Calculated properties

At the GGA-PBEsol level, simple cubic Si (+2% biaxial strain in the (111) plane) shows a density of states N(E) averaged over approximately E_F ± 0.2 eV of 0.444 states/eV per atom, an average v_F of 12.65 10⁵ m/s, an energy difference ΔE with respect to the unstrained lattice of 4.217 meV atom⁻¹ and a half-trace of the in-plane stress tensor (compression negative) of 1.550 GPa.

At the GGA-PBE level, SnSrTi₂O₆ (Amm2) shows a ΔH_f of -2.7 eV per atom.

At the GLLB-SC level, ordered Sn₀.₅Si₀.₅O₂ (I4̄) (remark: doubtful) shows a directional harmonic mean hole mass ⟨1/m_h*⟩⁻¹ of 4.491 m_e.

At the revTPSS level, Ruddlesden-Popper Sr₂ZrO₄ (+2.4% biaxial strain in the (001) plane) shows a directional harmonic mean hole mass ⟨1/m_h*⟩⁻¹ of 1.514 m_e, an energy difference ΔE with respect to the unstrained lattice of 12.74 meV atom⁻¹ and a half-trace of the in-plane stress tensor (compression negative) of 5.368 GPa.

At the GGA-PBE level, Mn₃CoSi₄ (R3) (-3% uniaxial strain along [0001], other dimensions held) shows a density of states N(E) averaged over approximately E_F ± 0.2 eV of 0.612 states/eV per atom, an electron spin polarization in an energy window around E_F of -15.26 %, a largest atomic spin magnetic moment of 0.617 μB and a σ (uniaxial, tension positive) of -12.81 GPa.

According to MACE-MPA-0 (machine-learned potential), Ca4PSbO (Cmcm) (Amm2 order with 78% unlike pairs) has a volume of 24 Å³/atom.

At the GGA-PBEsol level, SrCoO₃ (Pm3̄m) (on the lattice of SrSnO3) shows a mean nearest-neighbour distance of 2.201 Å and a ⟨d⟩ from the Co site to its 6 NNs of 2.033 Å.

At the PET-OMat-S (machine-learned potential) level, HfFe₆Ga₆ (Immm) (-1.5% biaxial strain in the (001) plane) shows a volume of 13 Å³/atom.